Calculations on AgNiAs (space group F$\bar{4}$3m) with WC yield a formation energy of 0.07 eV/atom.
Calculations on Gd$_{3}$SbO$_{3}$ (space group C2/m) (at 20 GPa) with DFT (PBEsol) (remark: not the ground state) yield a magnetic moment of 3.00 Bohr magnetons per atom.